Computed values

Crystal	System	Theory	Remark	Water coverage [H2O per nm²]
(001) surface of α-PbO2-type (Pbcn) TiO2	Δμ_H2O = -1.0 eV (vs. the gas-phase H2O molecule, 0 K), most stable termination identified	r2SCAN+rVV10	not checked against measurements	6.0
(110) surface of rock salt (Fm-3m) ZnO	Δμ_H2O = -1.5 eV (vs. the gas-phase H2O molecule, 0 K), most stable termination identified	r2SCAN+rVV10	not checked against measurements	5.8